{"compound": "Hg8S7Se", "space_group": "P3m1", "method": "Stillinger-Weber (force field)", "lowest ω_opt(Γ) (< 0 if imaginary) [1/cm]": 19.66}
{"compound": "hcp aluminium", "system": "sheared by +4.5% between the [1-100] and [11-20] axes", "method": "GGA-PBE", "lowest ω_opt(Γ) (< 0 if imaginary) [1/cm]": 139.3}
{"compound": "anatase-type tin(IV) oxide", "space_group": "I4_1/amd", "system": "+2% [001] uniaxial strain", "expt.": "unstrained SnO2 (rutile, P42/mnm): electronic permittivity 3.92 (low temperature)", "method": "LDA", "lowest ω_opt(Γ) (< 0 if imaginary) [1/cm]": 147.4, "one-third of the trace of the high-frequency dielectric tensor": 4.110}
{"compound": "YSc2N3", "space_group": "P-3m1", "system": "-1.6% [1-100] uniaxial strain", "method": "GGA-PBE", "lowest ω_opt(Γ) (< 0 if imaginary) [1/cm]": 142.8}
{"compound": "B2NP", "space_group": "R3m", "system": "-2% biaxial strain in the (0001) plane", "method": "GGA-PBE", "lowest ω_opt(Γ) (< 0 if imaginary) [1/cm]": 302.5}
{"compound": "delafossite AgAlO2", "space_group": "R-3m", "method": "GGA-PBE", "lowest ω_opt(Γ) (< 0 if imaginary) [1/cm]": 98.02, "one-third of the trace of the high-frequency dielectric tensor": 5.801, "directionally averaged long-wavelength refractive index": 2.409, "linear birefringence (e-ray index minus o-ray index)": -0.088}
{"compound": "InGa3Se3S", "space_group": "P3m1", "system": "+1.5% uniaxial strain along [1-100]", "method": "PBE+D3(BJ)", "lowest ω_opt(Γ) (< 0 if imaginary) [1/cm]": 20.21}
{"compound": "L12 Au3Ni", "space_group": "Pm-3m", "system": "at 4 GPa", "method": "EAM (force field)", "lowest ω_opt(Γ) (< 0 if imaginary) [1/cm]": 87.47}
{"compound": "MgSiP2", "space_group": "P3m1", "method": "GGA-PBEsol", "lowest ω_opt(Γ) (< 0 if imaginary) [1/cm]": 65.54}
{"compound": "B1 lanthanum monoarsenide", "system": "+1.5% [110] uniaxial strain", "method": "MACE-MPA-0 (machine-learned potential)", "lowest ω_opt(Γ) (< 0 if imaginary) [1/cm]": 113.3}
{"compound": "rhombohedral BaTiO3", "space_group": "R3m", "system": "+1.2% biaxial strain in the (0001) plane", "method": "PET-OMat-S+D3(BJ) (machine-learned potential)", "lowest ω_opt(Γ) (< 0 if imaginary) [1/cm]": 154.5}
{"compound": "silver aluminum ditelluride", "space_group": "P-3m1", "system": "biaxially strained by +1.5% in the (0001) plane", "method": "GGA-PBEsol", "lowest ω_opt(Γ) (< 0 if imaginary) [1/cm]": 58.61}
{"compound": "Al2NP", "space_group": "R3m", "method": "PBE+D3", "lowest ω_opt(Γ) (< 0 if imaginary) [1/cm]": 154.7}
{"compound": "barium metaantimonate", "space_group": "P-31m", "system": "+2.4% biaxial strain in (0001), no Poisson relaxation", "method": "PW91", "lowest ω_opt(Γ) (< 0 if imaginary) [1/cm]": 79.47}
{"compound": "rock-salt GaN", "space_group": "Fm-3m", "system": "-4.5% biaxial strain in the (001) plane", "method": "GFN1-xTB (tight binding)", "lowest ω_opt(Γ) (< 0 if imaginary) [1/cm]": -202.8}
{"compound": "Cs2InGaSe4", "space_group": "I-42m", "method": "MACE-MPA-0 (machine-learned potential)", "lowest ω_opt(Γ) (< 0 if imaginary) [1/cm]": 27.98}